* Cd4BeTe5 [R3m], under uniaxial strain of +2% in the [0001] direction: DFT-r2SCAN lowest zone-center optical phonon frequency (negative if imaginary) 22.33 cm⁻¹
* YLuNbAsO8 [I-4m2]: PET-OMAD-S (machine-learned potential) G_Hill 39.33 GPa, E_Hill 106.4 GPa, elastic stiffness c11 190.1 GPa, elastic stiffness c12 60.10 GPa, elastic stiffness c13 84.53 GPa, elastic stiffness c33 263.1 GPa